Computed values

rSCAN predicts that a sheet of BiSbTe3 (+3% biaxial strain in its plane) has a VBM depth below vacuum of 5.5 eV.

r2SCAN gives a sheet of WMoTe4 (+0.8% biaxial strain in its plane) (remark: doubtful: the k-points may have missed a band edge, or a crossing of bands) a VBM depth below vacuum of 5.0 eV.

revTPSS gives a two-dimensional crystal of ordered HfSe0.75S1.25 a VBM depth below vacuum of 5.9 eV.

WC predicts that a sheet of PbBi2Se4 (+2% uniaxial strain in its plane, at right angles to a shortest lattice vector) has a VBM depth below vacuum of 6.0 eV.

LDA predicts that a sheet of In6Te3SeS2 (remark: doubtful) has a VBM depth below vacuum of 5.8 eV.

WC gives a two-dimensional crystal of InSb3Te6 (remark: doubtful) a VBM depth below vacuum of 4.9 eV.

r2SCAN predicts that a two-dimensional crystal of ordered Hf0.5Ti0.5Se2 has a VBM depth below vacuum of 5.6 eV.

HSE06 gives a sheet of GeSb2Te4 (remark: doubtful: the step to a band edge, which was taken from another method's bands, may not hold here) a VBM depth below vacuum of 4.6 eV.

r2SCAN predicts that a sheet of ZrS2 (on the lattice of PtS2) has a VBM depth below vacuum of 6.5 eV.

PBE predicts that a sheet of InGaS2 (remark: doubtful) has a VBM depth below vacuum of 6.2 eV.

PW91 predicts that a sheet of Sn4S5Se3 (-0.5% uniaxial strain in its plane, at right angles to a shortest lattice vector) (remark: doubtful) has a VBM depth below vacuum of 6.1 eV.

WC gives a two-dimensional crystal of GeBiSbS4 a VBM depth below vacuum of 5.8 eV.

PBE predicts that a sheet of AgGaBr4 has a VBM depth below vacuum of 6.2 eV.

PBEsol gives a two-dimensional crystal of SnSe a VBM depth below vacuum of 4.2 eV.

r2SCAN predicts that a two-dimensional crystal of BSb has a VBM depth below vacuum of 4.7 eV.

PBE gives a two-dimensional crystal of PtSe2 (uniaxial ΔL/L0 = +2.4% along the in-plane direction orthogonal to a shortest lattice vector) a VBM depth below vacuum of 5.7 eV.

PBEsol predicts that a two-dimensional crystal of SnS (+3.2% uniaxial strain along the shortest lattice vector) (remark: doubtful: the k-points may have missed a band edge, or a crossing of bands) has a VBM depth below vacuum of 4.5 eV.

revPBE gives a sheet of SnBi2Te4 a VBM depth below vacuum of 5.0 eV.

PBEsol gives a sheet of WSeTe (remark: doubtful) a VBM depth below vacuum of 5.3 eV.

WC gives a two-dimensional crystal of ordered InSe0.5S0.5 (remark: doubtful) a VBM depth below vacuum of 6.3 eV.

LDA predicts that a two-dimensional crystal of MoW3Se6Te2 (remark: doubtful) has a VBM depth below vacuum of 5.1 eV.

PBEsol predicts that a two-dimensional crystal of SnGeSb4Te8 has a VBM depth below vacuum of 4.8 eV.

HSE06@PBE gives a two-dimensional crystal of As2S3 a VBM depth below vacuum of 6.3 eV.

PBE+D3 predicts that a sheet of Bi2Te2Se (on the lattice of Bi2Te2S) (remark: doubtful) has a VBM depth below vacuum of 5.3 eV.